Calculated properties

* Mn-Ni compound MnNi₃ in Pmmn, orthorhombic: r2SCAN + SOC anisotropy constant K 0.21 MJ/m³, E_MAE 0.015 meV per magnetic atom, anisotropy field 0.36 T, hardness parameter κ 0.35, theoretical (BH)_max 319 kJ/m³ [measured: MnNi3 (L1_2, Pm-3m): magnetic anisotropy constant 0.03 MJ/m³]
* sodium thallium osmium oxide Na₂Tl₂OsO₆ in C2/m, monoclinic: r2SCAN shifted to the HSE06 gap α at 589 nm (direct transitions only) 30 per μm